Calculated properties

Crystal; System; Method; Remark; net Si GPC at 100 °C [atoms/nm²]; net Ti GPC at 100 °C [atoms/nm²]; net Si GPC at 200 °C [atoms/nm²]; net Ti GPC at 200 °C [atoms/nm²]; net Si GPC at 300 °C [atoms/nm²]; net Ti GPC at 300 °C [atoms/nm²]
TiSi2 deposited by thermal ALD (TiCl4 pulse, then Si3H8 pulse) on Si/Ti-terminated C54-TiSi2(131) (axes a < b < c); doses: 10 Pa for 2 s then 100 Pa for 10 s, with 5 s purges; a mean-field microkinetic model on RPBE//rev-vdW-DF2 (worse than guessing on published processes); "this model missed its lab check; some by-products' volatility is assumed; no growth of TiSi2; that may be false, as this functional puts deposition too far uphill"; 0.00; 0.00; 0.00; 0.00; 0.00; 0.00